Computed values

We ran r2SCAN meta-GGA on Ba2ZnO3 (C2/c) and found that its one-dimensional rms displacement of Ba atoms at 298 K is 0.092 angstrom, its one-dimensional rms displacement of Zn atoms at 298 K is 0.083 angstrom and its one-dimensional rms displacement of O atoms at 298 K is 0.105 angstrom.
We ran r2SCAN meta-GGA on Ca3(BH4)3(BO3) (Cmc21) and found that its one-dimensional rms displacement of Ca atoms at 298 K is 0.111 angstrom, its one-dimensional rms displacement of H atoms at 298 K is 0.198 angstrom, its one-dimensional rms displacement of B atoms at 298 K is 0.115 angstrom and its one-dimensional rms displacement of O atoms at 298 K is 0.101 angstrom.
When orthorhombic barium cadmium oxide BaCdO₂ (Pnma, No. 62) is calculated with r2SCAN meta-GGA, the one-dimensional rms displacement of Ba atoms at 298 K is 0.084 angstrom, the one-dimensional rms displacement of Cd atoms at 298 K is 0.085 angstrom and the one-dimensional rms displacement of O atoms at 298 K is 0.096 angstrom.
When orthorhombic strontium magnesium tungsten nitride SrMg₂WN₄ (Pmn2₁, No. 31) is calculated with r2SCAN meta-GGA, the one-dimensional rms displacement of Sr atoms at 298 K is 0.090 angstrom, the one-dimensional rms displacement of Mg atoms at 298 K is 0.081 angstrom, the one-dimensional rms displacement of W atoms at 298 K is 0.061 angstrom and the one-dimensional rms displacement of N atoms at 298 K is 0.084 angstrom.